Simulation summary

RPBE run on single Cu adatom at an In-substituted B-type step of Cu(111), with every second edge atom replaced by In (remark: the same calculation in r2SCAN+rVV10 missed its lab check on barriers; the adatom is metastable, as it's lower once it enters or rearranges the surface; the added element's arrangement is assumed) finished: upper-terrace diffusion barrier (hopping) = 0.054 eV, hopping activation energy along the base of the step = 0.310 eV, descent saddle-point energy for the hop mechanism, relative to the upper-edge adsorption site = 0.430 eV, E_ES (hopping), descent saddle relative to terrace saddle = 0.330 eV, E_ex for descent of the step (from the upper edge) = 0.083 eV, Ehrlich–Schwoebel barrier for exchange (step-descent saddle energy minus terrace saddle energy) = -0.017 eV
scalar-relativistic r²SCAN run on isolated neutral Cr–Nb atom pair, lowest electronic state found, classical scattering by the repulsive part of the potential, Nb striking Cr at rest, by laboratory energy (remark: not checked against measurements) finished: S_n at 279 eV = 452 eV Å², S_n at 836 eV = 895 eV Å², S_n at 2787 eV = 1710 eV Å², S_n at 8360 eV = 2630 eV Å²
harmonic transition-state theory on rev-vdW-DF2 run on RuO(acac)* → RuO* + acac* on Ru(10-11), acac: acetylacetonate (remark: this method missed its lab check on barriers; DFT didn't follow the whole path) finished: log10 of the forward rate coefficient in s⁻¹ at 200 °C = 2.1, log10 of the forward rate coefficient in s⁻¹ at 300 °C = 4.2, log10 of the forward rate coefficient in s⁻¹ at 400 °C = 5.7, log10 of the reverse rate coefficient in s⁻¹ per surface site at 300 °C, for unit coverages of the reacting species = 2.8
r²SCAN+rVV10 run on β-Si3N4(0001) with 6.0 NH2 and 6.0 NH per nm², reaction N-SiH(NMe2)2* + NH2 → N-Si(NMe2)2* + NH3 (hydrogen abstraction by a radical; following N-H* + SiH(NMe2)3 → N-SiH(NMe2)2* + HNMe2; the grafted Si is bonded to one NH of the surface), 1.50 nm² cell finished: highest occupied level of the slab relative to the vacuum level before the reaction = -4.39 eV, E_LUMO of the slab vs. vacuum (before the step) = -0.66 eV, E_HOMO − E_vac of the slab after the reaction step with any gaseous product removed = -3.88 eV, lowest unoccupied eigenvalue of the final-state slab (E_vac = 0, any gas-phase product removed) = -1.79 eV